| compound | theory | remark | result |
|---|---|---|---|
| a-Hf0.4Ta0.23Te0.37O2.115 | r2SCAN+rVV10 | a learned potential made the glass | average Born effective charge of Hf 5.16 e; average Born effective charge of O -2.35 e; average Born effective charge of Ta 5.98 e; average Born effective charge of Te 4.21 e |
| a-Hf0.5Si0.29La0.21O1.895 | r2SCAN+rVV10 | a learned potential made the glass | average Born effective charge of Hf 4.76 e; average Born effective charge of La 4.15 e; average Born effective charge of O -2.24 e; average Born effective charge of Si 3.41 e |
| a-Si0.82Al0.18OxNy (N/(N+O) = 0.73) | r2SCAN+rVV10 | a learned potential made the glass | average Born effective charge of Al 2.80 e; average Born effective charge of N -2.34 e; average Born effective charge of O -1.97 e; average Born effective charge of Si 3.22 e |
| a-Hf0.45Mg0.39Zr0.16OxNy (N/(N+O) = 0.07) | r2SCAN+rVV10 | a learned potential made the glass | average Born effective charge of Hf 4.75 e; average Born effective charge of Mg 2.13 e; average Born effective charge of N -2.96 e; average Born effective charge of O -2.36 e; average Born effective charge of Zr 4.84 e |
| a-Al0.57Si0.23Mg0.2O1.515 | r2SCAN+rVV10 | a learned potential made the glass | average Born effective charge of Al 2.72 e; average Born effective charge of Mg 2.05 e; average Born effective charge of O -1.76 e; average Born effective charge of Si 3.09 e |
| 71HfO2–21.9Ta2O5–7.1Y2O3 glass (mol%) | r2SCAN+rVV10 | a learned potential made the glass | average Born effective charge of Hf 5.10 e; average Born effective charge of O -2.49 e; average Born effective charge of Ta 5.91 e; average Born effective charge of Y 4.02 e |
| a-Ca0.36B0.35Al0.29O1.32 | r2SCAN+rVV10 | a learned potential made the glass | average Born effective charge of Al 2.61 e; average Born effective charge of B 2.04 e; average Born effective charge of Ca 2.34 e; average Born effective charge of O -1.76 e |
| a-Al0.59La0.41O1.5 | r2SCAN+rVV10 | a learned potential made the glass | average Born effective charge of Al 2.66 e; average Born effective charge of La 3.95 e; average Born effective charge of O -2.13 e |